Calculated properties

| Crystal | Space group | Case | Method | Remark | Surface formation energy [J/m²] |
|---|---|---|---|---|---|
| KNa₅(O₂)₃ | Amm2 | (120) slab, different surface termination | r2SCAN | may be polar | 0.65 |